Computed values

At the r2SCAN+rVV10 level, the reaction P-O + HBr → P-Br + H-O of one molecule with one P-O bond in amorphous Si28B6P4O75 (BPSG, 3 B : 2 P : 14 Si) (at one 1.56 Å bond picked for a low transition state, with the attacked P bonded to 4 O, and the leaving O to 1 B and 1 P at an angle of 110° to the bond, at the transition state) (remark: the glass is a bond-switching model; other bonds change too; the highest of 3 saddles; a higher saddle may lie on the way) shows a net Bader charge of the phosphorus atom under attack of 3.24 e, a QTAIM charge of the leaving O atom of -1.38 e, an atoms-in-molecules (AIM) net charge of the molecule's bromine of -0.28 e and a Bader charge on the transferred H atom of 0.63 e. According to r2SCAN+rVV10, the reaction P-O + H2S → P-SH + H-O of one molecule with one P-O bond in P-doped silica glass (PSG, atomic P/Si = 1/8, Si32P4O74 supercell) (at one 1.59 Å bond picked for a low transition state and for a low product, with the attacked P bonded to 4 O, and the leaving O to 1 P and 1 Si at an angle of 136° to the bond, before the molecule comes) (remark: the glass is a bond-switching model) has a net Bader charge of the phosphorus atom under attack of 3.76 e and a QTAIM charge of the leaving O atom of -1.60 e.